Formula & Case & Theory & Remark & −log K_a at 25 °C \\
\hline
loss of H⁺ from [Si(C6H6O7)(OH)3]⁻ to give [Si(C6H5O7)(OH)3]²⁻ in aqueous solution & ligand, in any protonation state: citrate & ωB97M-V/SMD//B3LYP-D4 with 12 explicit outer waters plus a DLPNO-CCSD(T) correction found without them & the same calculation in ωB97M-V/SMD missed its lab check; the method's mean absolute error on like measurements is 1.9 log units & 3.5 \\
acid dissociation [WO2Cl(OH)(H2O)2] ⇌ [WO2Cl(OH)2(H2O)]⁻ + H⁺ in water & - & r2SCAN-D4/SMD//B3LYP-D4 with no outer waters and a literature proton hydration energy & the same calculation in ωB97M-V/SMD missed its lab check; the method's mean absolute error on like measurements is 4.0 log units & -0.8 \\
aqueous-phase deprotonation reaction C2H4N3⁺ → C2H3N3 + H⁺ & ligand, in any protonation state: 1,2,4-triazole & r2SCAN-D4/SMD//B3LYP-D4 with 12 explicit outer waters & the method's mean absolute error on like measurements is 2.0 log units & 1.6 \\
[MoOF5]⁻ + H2O = [MoOF5(OH)]²⁻ + H⁺ (aqueous) & - & r2SCAN-D4/SMD//B3LYP-D4 with no outer waters and a literature proton hydration energy & the same calculation in ωB97M-V/SMD missed its lab check; the method's mean absolute error on like measurements is 4.0 log units & 13.0 \\
reaction [In(OH)3(H2O)3] ⇌ [In(OH)4]⁻ + 2 H2O + H⁺ in aqueous solution & - & r2SCAN-D4/SMD//B3LYP-D4 with no outer waters and a literature proton hydration energy & the same calculation in ωB97M-V/SMD missed its lab check; the method's mean absolute error on like measurements is 4.0 log units & 8.7 \\
acid dissociation [CaF(H2O)7]⁺ ⇌ [CaF(OH)(H2O)6] + H⁺ in water & - & ωB97M-V/C-PCM//B3LYP-D4 with no outer waters and a literature proton hydration energy & the same calculation in ωB97M-V/SMD missed its lab check & 16.2 \\
the aqueous equilibrium [Fe(OH)3(H2O)]⁻ ⇌ [Fe(OH)4]²⁻ + H⁺ & - & r2SCAN-D4/SMD//B3LYP-D4 with 12 explicit outer waters & the same calculation in ωB97M-V/SMD missed its lab check; the method's mean absolute error on like measurements is 2.6 log units & 11.5 \\
acid dissociation equilibrium [Fe(C2H3N3)(H2O)5]³⁺ ⇌ [Fe(C2H3N3)(OH)(H2O)4]²⁺ + H⁺ in water & ligand, in any protonation state: 1,2,4-triazole & r2SCAN-D4/SMD//B3LYP-D4 with no outer waters and a literature proton hydration energy & the same calculation in ωB97M-V/SMD missed its lab check; the method's mean absolute error on like measurements is 4.0 log units & -7.7 \\
protolytic equilibrium [Hf(C2H5NO2)(OH)4(H2O)] ⇌ H⁺ + [Hf(C2H4NO2)(OH)4]⁻ + H2O in aqueous medium & ligand, in any protonation state: glycinate & DLPNO-CCSD(T)/CBS//B3LYP-D4 plus ωB97M-V/SMD solvation with no outer waters and a literature proton hydration energy & the same calculation in ωB97M-V/SMD missed its lab check; the method's mean absolute error on like measurements is 4.4 log units & 4.4 \\
acid dissociation [Co(C2HO4)(H2O)5]⁺(aq) ⇌ [Co(C2O4)(H2O)4](aq) + H2O + H⁺(aq) & ligand, in any protonation state: oxalate & PBE0-D3(BJ)/SMD//B3LYP-D4 with no outer waters and a literature proton hydration energy & the same calculation in ωB97M-V/SMD missed its lab check; the method's mean absolute error on like measurements is 4.1 log units & -1.3 \\
acid dissociation [Ru(C3H2O4)(H2O)4]⁺ ⇌ [Ru(C3H2O4)(OH)(H2O)3] + H⁺ in water & ligand, in any protonation state: malonate & PBE0-D3(BJ)/SMD//B3LYP-D4 with 12 explicit outer waters & the same calculation in ωB97M-V/SMD missed its lab check; the method's mean absolute error on like measurements is 2.2 log units & 4.4 \\
acid dissociation [Hf(H3SiO4)(OH)3(H2O)2] ⇌ [Hf(H3SiO4)(OH)4(H2O)]⁻ + H⁺ in water & ligand, in any protonation state: silicate & r2SCAN-D4/SMD//B3LYP-D4 with 12 explicit outer waters & the same calculation in ωB97M-V/SMD missed its lab check; the method's mean absolute error on like measurements is 2.6 log units & 4.0 \\